Simulation summary

crystal; space group; functional; result
monoclinic CuAl5Se8; C2; DFT (r2SCAN); "electric field gradient V_zz at Cu 0.66 ×10²¹ V/m²; asymmetry parameter of the electric field gradient at Cu 0.77; Cu quadrupolar coupling constant C_Q (absolute value) 3.52 MHz; highest ν_NQR(Cu) 1.92 MHz"
orthorhombic NbW2Mo; Immm; DFT (r2SCAN); "interband contribution to ε_2 at 3 eV 22; interband contribution to ε_2 at 5 eV 24"
tetragonal Co2O(PO4); I4_1/amd; r²SCAN+U; "electric field gradient V_zz at Co 11.5 ×10²¹ V/m²; asymmetry parameter of the electric field gradient at Co 0.48; Co quadrupolar coupling constant C_Q (absolute value) 117 MHz; highest ν_NQR(Co) 24.5 MHz; electric field gradient V_zz at P 1.28 ×10²¹ V/m²; asymmetry parameter of the electric field gradient at P 0.00"
orthorhombic Sr2Au4Zn5; Fmmm; DFT (r2SCAN); formation enthalpy -0.5 eV atom⁻¹